At the r²SCAN level, Cu$_2$ZnSnS$_3$Se (P1, No. 1) shows a lowest optical phonon frequency at Γ (imaginary shown as negative) of 70.43 cm^-1.
According to r²SCAN, HfZr$_2$WN$_4$ (Pmm2, No. 25) has a volume per atom of 11.3 A^3/atom.
At the r²SCAN level, MgNiO2 (I41/amd) (+2% biaxial strain in the (001) plane) (remark: not the ground state) shows a volume per atom of 9.5 A^3/atom.
According to HSE06, Co$_3$Ir$_3$Ni$_2$Si$_4$ (I$\bar{4}$2m, No. 121) has a mean density of states in a window of roughly ±0.4 eV centred on E$_F$ of 0.433 states/eV per atom, a Voigt–Reuss–Hill shear modulus of 73.89 GPa, a Young's modulus (Voigt–Reuss–Hill average) of 199.3 GPa, a largest normal-mode wavenumber at the simulation cell's Brillouin-zone center of 428.9 cm^-1, an excess enthalpy over a mechanical mixture of P$\bar{4}$m2 Ir$_3$NiSi$_2$ and P$\bar{4}$m2 Co$_3$NiSi$_2$ of 21.24 meV per atom and a Poisson's ratio (Hill) of 0.349.